First-principles data

[r²SCAN + T-matrix and Boltzmann transport] 3C-SiC in F-43m, Rh on Si's site, charge +1, no free-carrier scattering, 1e20 defects/cm³ (remark: this method missed its lab check on dopants that give free carriers; the defect's scattering is probably a little low): mean defect scattering rate of 2 THz phonons = 0.74 ns⁻¹, mean defect scattering rate of 3 THz phonons = 7.7 ns⁻¹, mean defect scattering rate of 4 THz phonons = 150 ns⁻¹, mean defect scattering rate of 6 THz phonons = 110 ns⁻¹, mean defect scattering rate of 8 THz phonons = 69 ns⁻¹, mean defect scattering rate of 12 THz phonons = 76 ns⁻¹